Calculated properties

When the (7 11 9) facet of cubic titanium mononitride in Fm3̄m, No. 225 (unreconstructed, vicinal to N-ended (111), lowest-energy edge termination in PBEsol at midway chemical potentials, whose least coordinated atom is N with 3 neighbours, with 1 fewer N atom per period than the crystal and its terraces would have) is calculated with GGA-PBEsol (remark: not checked against measurements), the work function is 5.68 eV.
When a (243)-oriented surface of cubic platinum in Fm3̄m, No. 225 (unreconstructed, vicinal to (111)) is calculated with GGA-PBEsol (remark: not checked against measurements), the work function is 5.63 eV. In the lab, Pt (Fm-3m) shows a work function of 5.3 eV (in vacuum).
When Al(111) with Au on 1/4 of the lattice sites of the first layer is calculated with RPBE (remark: the added element's arrangement is assumed), the work function is 4.00 eV.
We ran r²SCAN on cleavage through a sheet of Ti on Rh sites in the (111) plane of Rh in Fm-3m (4.0 Ti per nm² or 1 per 4 primitive cells of the plane, neutral cell, cut between atomic planes 2.19 Å apart, with Ti on the relaxed surface after cleaving) (remark: r2SCAN probably overstates the clean faces' magnetism) and found that its work function (of the face with Ti) is 4.93 eV.
We ran r²SCAN on the (10-11) surface of TaN in P-6m2 (WC-type structure, 17.2 Å slab, relaxed in the 1×1 cell, cut between atomic planes 1.59 Å apart, with Ta outermost on one side and N on the other) (remark: r2SCAN probably overstates the clean faces' magnetism) and found that its work function (on the side cut with Ta outermost) is 3.46 eV and its work function (on the side cut with N outermost) is 3.59 eV.
We ran r²SCAN on cleavage fracture on a (111) plane decorated with Ru_Cu substitutional defects in cubic copper in Fm3̄m, No. 225 (9.04 Ru per nm² or 1 per 2 primitive cells of the plane, neutral cell, cut between atomic planes 2.06 Å apart, with Ru on the relaxed surface after cleaving) and found that its work function (of the face with Ru) is 5.21 eV.
When cleavage fracture on a (0001) plane decorated with Ca_Co substitutional defects in hexagonal cobalt in P6₃/mmc, No. 194 (4.78 Ca per nm² or 1 per 4 primitive cells of the plane, neutral cell, cut between atomic planes 1.98 Å apart, with Ca on the relaxed surface after cleaving) is calculated with GGA-PBEsol, the work function (of the face with Ca) is 2.19 eV.
When a (111)-oriented surface of cubic nickel in Fm3̄m, No. 225 (unreconstructed) is calculated with LDA on rescaled PBEsol geometries (remark: not checked against measurements), the work function is 5.50 eV. Measurements on the (111) surface of Ni (Fm-3m) find a work function of 5.22 eV (fcc, single crystal, (111) face, thermionic emission).
We ran r²SCAN on the (111) surface of PbTe in Fm-3m (18.9 Å slab, relaxed in the 1×1 cell, cut between atomic planes 1.89 Å apart, with Te outermost on one side and Pb on the other) (remark: may depend on the slab's thickness) and found that its work function (on the side cut with Te outermost) is 5.75 eV and its work function (on the side cut with Pb outermost) is 3.08 eV.
We ran r²SCAN on a (101)-oriented surface of tetragonal copper dialuminide in I4/mcm, No. 140 (C16 structure, 18.7 Å slab, relaxed in the 1×1 cell, cut between atomic planes 1.20 Å apart, with Al outermost on both sides) and found that its work function is 4.58 eV.